Simulation summary

Within HISS, a neutral v_Zn center in CaNiSrZn in No. 160 (supercell of 28 atoms) is found to have a DOS within ~0.4 eV of EF of 0.501 states/eV per atom.
Ag₆CaLa₂ in No. 191 was studied in PBEsol, where its DOS within ~0.4 eV of EF equals 0.699 states/eV per atom.
Within HISS, Cu substituting for Zn in Mg5ZnGa2 in P63/mmc (1 in 6) is found to have a DOS within ~0.4 eV of EF of 0.227 states/eV per atom.
A neutral Si vacancy in SrZn2GeSi in I4mm (25-atom cell) was studied in PBEsol, where its DOS within ~0.4 eV of EF equals 0.249 states/eV per atom.
Within r²SCAN+D4, a F_O center in CaCuO₂ in No. 123 (site fraction 1/16) is found to have a DOS within ~0.4 eV of EF of 0.159 states/eV per atom.
A Ni_Al center in C11b AlCr₂ (doped with 20% nickel) was studied in LDA, where its DOS within ~0.4 eV of EF equals 0.900 states/eV per atom.
Within BEEF-vdW, an In_Ga center in GaMg₆Zn in No. 38 (site fraction 1/8) is found to have a DOS within ~0.4 eV of EF of 0.387 states/eV per atom.
Within LDA, Br substituting for B in AlB2-type MgB2 in P6/mmm (1 in 48) is found to have a DOS within ~0.4 eV of EF of 0.203 states/eV per atom.